hexagonal tantalum nitride (TaN) (P-62m, #189), shear strain of +2.4% between the [1-100] and [11-20] directions; DFT-HSE06; calculated band gap 0.00 eV; vs experiment: unstrained TaN (ε, hexagonal, P-62m): band gap 0 eV (a metal, no gap)